* orthorhombic WV2Si6 (#21): PBEsol+DMFT maximum long-time d-shell magnetic moment in the paramagnetic phase 0.231 μ_B, instantaneous d-shell moment (maximum over sites) 1.828 μ_B, ratio of the quasiparticle effective mass to the band mass 1.190